Task: estimate the r²SCAN result for B1 CsF.
Answer: VRH Poisson's ratio 0.319, polycrystalline longitudinal elastic wave velocity vl 2.939 km/s, speed of sound (shear waves, polycrystal) 1.516 km/s and elastic-constant Debye temperature TD 168.1 K
Experiment gives it a Poisson's ratio of 0.323 (NaCl structure, polycrystal, 298 K, Voigt-Reuss-Hill average of single-crystal constants, from single-crystal elastic constants) and a Debye temperature of 245 K (from measurements near half the Debye temperature).

Task: estimate the WC result for PdNi3GeSi3 (#6) (+1% biaxial strain in the (100) plane).
Answer: DOS within ~0.2 eV of EF 0.295 states/eV per atom

Task: estimate the RPBE result for Cs2AgMnF6 (#225).
Answer: magnetic moment per atom 0.40 μB per atom

Task: estimate the GGA-PBEsol result for CoCu (#166).
Answer: DOS within ~0.4 eV of EF 0.977 states/eV per atom, spin polarisation near the Fermi level -63.51 % and largest local magnetic moment (spin contribution) 1.611 μ_B

Q: What does MACE-MPA-0+D3(BJ) (machine-learned potential) give for Si3Ge3N8 (#6) (+1.5% biaxial strain in the (010) plane)?
A: The strain energy Es is 7.343 meV/atom and the mean in-plane stress σ∥ (positive = tensile) is 6.700 GPa.

Q: What does GGA-PBEsol give for CoNi2Cu2 (#160) (at 10 GPa)?
A: The volume change is -4.309 %.

Q: What does rSCAN give for ReMnAl2Sn2 (P-4m2)?
A: The DOS within ~0.2 eV of EF is 0.278 states/eV per atom, the spin polarisation near the Fermi level is -33.26 % and the largest local magnetic moment (spin contribution) is 3.168 μ_B.

Q: What does GGA-PBEsol give for Ga4AlSbAs4 (#119)?
A: The volume is 23.8 Å³ per atom.

Q: What does GGA-PBE give for CaS2 (I4/mmm)?
A: The volume is 26.6 Å³ per atom.

Task: estimate the HSE06@PBE result for Mg2AsCl (#156) (+2.4% biaxial strain in the (0001) plane, other dimensions held).
Answer: calculated direct band gap 2.058 eV

Q: What does PET-MAD-S 1.6 (machine-learned potential) give for Al2Ga2P2AsSb (#8) (-0.5% biaxial strain in the (100) plane)?
A: The volume is 22.9 Å³ per atom.

Q: What does GGA-PBE give for Cs3KAg2As2 (#6) (remark: doubtful)?
A: The average high-frequency dielectric constant is 6.844 and the polarization-averaged long-wavelength refractive index is 2.616.

Task: estimate the r²SCAN result for LaBiAl2O6 (#132) (at 12 GPa).
Answer: calculated bandgap energy 3.54 eV

Q: What does r2SCAN+D3(BJ) give for Ga4SeS3 (#156) (-0.8% biaxial strain in the (0001) plane)?
A: The volume is 22.1 Å³ per atom.

Task: estimate the r2SCAN+rVV10 result for WMoS2Te2 (P-6m2).
Answer: volume 21.6 Å³ per atom

Task: estimate the GGA-PBE result for CdHgBe2Se4 (#156).
Answer: calculated bandgap energy 0.65 eV

Q: What does Tersoff (force field) give for Ge3Si (#156)?
A: The volume is 21.9 Å³ per atom.

Q: What does PET-OMat-S (machine-learned potential) give for TiNbRu4NiAl3 (#38)?
A: The polycrystalline shear modulus in the Voigt-Reuss-Hill approximation is 94.16 GPa, the Young's modulus E in the Hill approximation is 243.4 GPa, the VRH Poisson's ratio is 0.292, the polycrystalline longitudinal elastic wave velocity vl is 6.313 km/s, the speed of sound (shear waves, polycrystal) is 3.420 km/s and the elastic-constant Debye temperature TD is 470.1 K.

Q: What does HSE06@PBE give for ZrSe2 (#137)?
A: The calculated bandgap energy is 1.33 eV.
When ZrSe2 (1T, P-3m1) is measured, the band gap is 1.1 eV.

Q: What does GGA-PBEsol give for Mg4ReGa (F-43m)?
A: The E_form is 0.66 eV atom⁻¹.

Q: What does GGA-PBEsol give for a sheet of ZrSSe (remark: without LO-TO splitting)?
A: The maximum zone-center phonon frequency (no LO-TO splitting) is 320 cm-1.

Q: What does PET-OMAD-S (machine-learned potential) give for SnSi3CGe3 (Cm)?
A: The volume is 19.3 Å³ per atom.

Task: estimate the DFT-LDA result for InGa3O6 (#8).
Answer: volume 10.8 Å³ per atom

Q: What does GGA-PBE give for AlGa3P4 (#215) (-2.4% biaxial strain in the (001) plane)?
A: The average electron effective mass is 0.32 m_e.

Task: estimate the GGA-PBE result for Te (Pm-3m) (+1.12% shear strain between [100] and [001]).
Answer: DOS within ~0.2 eV of EF 0.585 states/eV per atom, mean Fermi velocity ⟨vF⟩ 15.46 10⁵ m/s, strain energy Es 0.040 meV/atom and τ_shear 0.049 GPa

Q: What does PBE+D3(BJ) give for Mg3Zn2S5 (I4/mmm)?
A: The E_form is -1.20 eV atom⁻¹.

Task: estimate the GGA-PBEsol result for Mg2HgSTe2 (#156).
Answer: bulk modulus K 42 GPa

Q: What does PBE+D3(BJ) give for 3R-NbS2 (R3m)?
A: The DOS within ~0.2 eV of EF is 0.858 states/eV per atom, the mean Fermi velocity ⟨vF⟩ is 2.487 10⁵ m/s, the polycrystalline shear modulus in the Voigt-Reuss-Hill approximation is 31.81 GPa, the Young's modulus E in the Hill approximation is 80.42 GPa, the elastic constant C11 is 185.7 GPa and the elastic constant C12 is 62.92 GPa.

Task: estimate the r²SCAN result for D019 Ti3Sn (P63/mmc).
Answer: DOS within ~0.2 eV of EF 0.972 states/eV per atom and temperature of fusion (T_fus) 1857 K
Experiment gives it a melting point of 1943 K (congruent).

Q: What does PW91 give for a two-dimensional structure of TaWS2Se2?
A: The electron work function is 5.62 eV.

Q: What does PET-MAD-S 1.6 (machine-learned potential) give for Ga2NP (#156) (+2.4% uniaxial strain along [0001])?
A: The volume is 15.8 Å³ per atom.

Task: estimate the WC result for tetragonal ZrO2.
Answer: calculated bandgap energy 3.97 eV
Measurements on ZrO2 (P42/nmc) find a band gap of 5.8 eV (tetragonal).